Calculated properties

compound & case & theory & remark & result \\
\hline
2×2 Si(111) (adatoms plus rest atoms), clean & etch step COF2(g) → COF (on 1 Si) + F (on 1 Si) (COF2 breaking its C-F bond), periodic surface cell, 1.54 nm² in area & r2SCAN+rVV10 & other bonds change too; the saddle covers only a later part of the step & fluorine-carbon distance in the transition-state geometry, for the bond that breaks 1.62 angstrom; lower bound on the imaginary frequency of the transition state 140 cm⁻¹ \\
bare diamond(100), with symmetric dimers (2×1) & etch step CHF3(g) → CF2 (near the surface, with no covalent bond to it) + F (on 1 C) + H (on 1 C) (CHF3 breaking its C-F bond), 1.01 nm² cell & r2SCAN+rVV10 & other bonds change too; r2SCAN+rVV10's magnetism here may be an artefact & fluorine–carbon separation in the transition state for the bond that breaks 1.74 angstrom; lower bound on the imaginary frequency of the transition state 780 cm⁻¹ \\